Simulation summary

When B1 HfN (shear strain of +5.4% between the [110] and [001] directions) is calculated with DFT-r2SCAN (remark: without LO-TO splitting), the maximum zone-center phonon frequency (no LO-TO splitting) is 498 cm-1.
We ran PET-MAD-S 1.6+D3(BJ) (machine-learned potential) on orthorhombic SnGe [Imm2] (shear strain of +1.12% between the [010] and [100] directions) (remark: without LO-TO splitting) and found that its maximum zone-center phonon frequency (no LO-TO splitting) is 250 cm-1.